* CaSnS<sub>2</sub> in P4/mmm, No. 123: PET-OMat-S (machine-learned potential) cell volume per atom 24.3 Å³/atom
* TaHf7N4 in P3m1, on the lattice of TaNb7N4: HSE06 hybrid DFT calculated energy gap 0.00 eV
* ordered Sn<sub>0.5</sub>Si<sub>0.125</sub>Ge<sub>0.375</sub> in R3m, No. 160, +1.5% strain along [0001], no Poisson relaxation: GGA-PBEsol DOS near E<sub>F</sub> (about ±0.2 eV) 0.139 states/eV per atom, energy relative to the unstrained structure 1.712 meV/atom, axial stress under uniaxial loading (tensile positive) 1.464 GPa
* Ti2SiMoC4 in P3m1, -3% biaxial strain in the (0001) plane: GGA-PBEsol DOS near E<sub>F</sub> (about ±0.4 eV) 0.360 states/eV per atom, energy relative to the unstrained structure 22.70 meV/atom, average in-plane stress (tensile positive) -10.39 GPa
* LiBrF6 in R-3m: HSE06 hybrid DFT formation energy -1.20 eV/atom
* MoRu<sub>8</sub> in I4/mmm, No. 139: BEEF-vdW DOS near E<sub>F</sub> (about ±0.2 eV) 1.177 states/eV per atom
* Ti<sub>4</sub>CoNi<sub>3</sub>Ge<sub>4</sub> in I-42m, No. 121: PET-OMat-S (machine-learned potential) K<sub>0</sub> 145 GPa
* Mn2N in Pnnm, +1% biaxial strain in the (001) plane: PET-OMat-S (machine-learned potential) cell volume per atom 9.9 Å³/atom
* Nb<sub>3</sub>SnTe<sub>6</sub> in P6<sub>3</sub>22, No. 182: MACE-MPA-0 (machine-learned potential) (remark: without LO-TO splitting) ω<sub>max</sub>(Γ) 246 cm-1
* cubic LaTiO3 in Pm-3m: r2SCAN meta-GGA calculated energy gap 0.00 eV [measured: LaTiO3 (perovskite): band gap = 0.2 eV (Mott insulator)]
* Mg<sub>2</sub>ZnAl in Amm2, No. 38: r2SCAN+D4 (remark: doubtful: it includes the strain energy of another functional's geometry) formation energy -0.02 eV/atom
* MgLa<sub>2</sub>SiS<sub>6</sub> in R-3, No. 148: SevenNet-0 (machine-learned potential) K<sub>0</sub> 61 GPa
* Ce<sub>2</sub>FeGe<sub>4</sub> in Amm2, No. 38: GGA-PBEsol formation energy -0.61 eV/atom
* PdGeTe<sub>4</sub> in P2/m, No. 10: PET-OMAD-S (machine-learned potential) (remark: doubtful: it includes the strain energy of another functional's geometry) formation energy -0.12 eV/atom
* SrPd<sub>2</sub>SnP in I4mm, No. 107, (001) in-plane biaxial strain of +2.4%: PBEsol+DMFT maximum dynamically screened moment of a d shell in the paramagnetic state 0.016 μB, max. d-shell μ<sub>inst</sub> 0.673 μB, mass enhancement factor 1.011
* MgMn<sub>3</sub>Se<sub>2</sub>Te<sub>2</sub> in P3m1, No. 156: r2SCAN meta-GGA formation energy -0.83 eV/atom